DFT results

When the potassium gold bromide K2AuBr5 (C2/m) is calculated with GGA-PBEsol (remark: doubtful), the me* is 0.18 m_0.
We ran WC on the magnesium cadmium zinc oxide MgCdZn4O6 (C2/m) and found that its me* is 0.19 m_0.
We ran rev-vdW-DF2 on Ac2SiBr2 (P-3m1) and found that its me* is 0.29 m_0.
When ordered Zn0.75Cd0.25GeN2 (P1) is calculated with r²SCAN, the me* is 0.18 m_0.
We ran r²SCAN on PbGeSn2Se3Te (Amm2) and found that its me* is 0.25 m_0.
We ran MS1 on ordered CaS0.8Se0.2 (C2/m) (remark: doubtful) and found that its me* is 0.43 m_0.
We ran GGA-PBEsol on Ag2BeSiTeSe3 (P1) and found that its me* is 0.13 m_0.
We ran HSE06+D3(BJ) on a two-dimensional (2D) nanosheet of SbBO3 (P-1) (number of layers: 1) and found that its me* is 1.10 m_0.